{"compound": "YPt3B2", "space_group": "P6/mmm", "method": "DFT (PBEsol)", "K0 [GPa]": 229}
{"compound": "LiYPtSi", "space_group": "F-43m", "method": "PET-OMat-S+D3(BJ) (machine-learned potential)", "Hill-averaged shear modulus GH [GPa]": 42.40, "polycrystalline Young's modulus (Hill) [GPa]": 113.8, "single-crystal elastic constant C11 [GPa]": 178.9, "single-crystal elastic constant C12 [GPa]": 89.84, "single-crystal elastic constant C44 [GPa]": 41.03, "isotropic Poisson ratio (VRH)": 0.341}
{"compound": "YbPt2Si2", "space_group": "I4/mmm", "method": "r2SCAN meta-GGA", "calculated density [g/cc]": 12.04, "mean nearest-neighbour (NN) spacing [angstrom]": 2.554, "mean distance between the platinum site and the 4 closest atoms [angstrom]": 2.446}
{"compound": "TiAlSb", "space_group": "P4/nmm", "method": "PBEsol+DMFT", "calculated band-gap energy [eV]": 0.00}
{"compound": "HfRh2Zn", "space_group": "Pmmm", "method": "DFT (PBEsol)", "K0 [GPa]": 198}
{"compound": "Sc3InAl2N6", "space_group": "P-3m1", "method": "DFT (PBEsol)", "ΔHf [eV/atom]": -1.39}
{"compound": "AgHg2InSe2S2", "space_group": "Cm", "method": "HISS+SOC", "calculated band-gap energy [eV]": 0.74}
{"compound": "Ta2MoGa", "space_group": "P4/mmm", "method": "DFT (PBEsol)", "lowest zone-center optical phonon frequency (negative if imaginary) [1/cm]": 109.4, "300 K lattice-scattering resistivity in the basal plane [μΩ cm]": 24.26, "ρc (phonon-limited, 300 K) [μΩ cm]": 36.78, "total EPC strength λ": 0.512, "electronic MFP λe (T = 300 K) [nm]": 4.393}
{"compound": "AlVO4", "space_group": "F-43m", "system": "at 1.5 GPa", "method": "HSE06 hybrid DFT", "calculated direct gap Eg,dir [eV]": 5.328}
{"compound": "La2YCu3O6", "space_group": "C2/m", "method": "DFT (PBEsol)", "mean atomic volume [Å^3/atom]": 16.8}
{"compound": "ordered Hf0.75Ti0.25C", "space_group": "P4/mmm", "method": "r2SCAN meta-GGA", "ΔHf [eV/atom]": -1.08}
{"compound": "NaTlCu2Te2", "space_group": "P-3m1", "method": "DFT (PBEsol)", "remark": "doubtful", "mean clamped-ion dielectric constant": 12.50, "average lattice thermal conductivity at 300 K [W/m-K]": 0.868, "lattice thermal conductivity perpendicular to the c axis at 300 K [W/m-K]": 1.169, "c-axis lattice thermal conductivity at 300 K [W/m-K]": 0.266, "average lattice thermal conductivity of the isotopically pure crystal at 300 K [W/m-K]": 0.872, "orientationally averaged refractive index in the long-wavelength limit": 3.536}
{"compound": "PtSe", "space_group": "R3m", "method": "TM", "remark": "doubtful", "density of states N(E) averaged over approximately EF ± 0.2 eV [states/eV per atom]": 0.449}
{"compound": "ordered CuTi2Sb0.5P2.5", "space_group": "Fmm2", "method": "r2SCAN+SOC", "mean atomic volume [Å^3/atom]": 15.3}
{"compound": "CaLa2TiO6", "space_group": "R3", "method": "DFT (PBEsol)", "ΔHf [eV/atom]": -3.34}
{"compound": "BaCo2Sn2", "space_group": "I4/mmm", "system": "on the lattice of BaIr2Sn2", "method": "HSE06 hybrid DFT", "remark": "doubtful: the run may have ended in a false, metastable or unconverged electronic or spin state", "density of states N(E) averaged over approximately EF ± 0.2 eV [states/eV per atom]": 0.383, "spin polarization ratio near the Fermi energy [%]": -36.97, "largest local magnetic moment (spin contribution) [Bohr magnetons]": 2.364}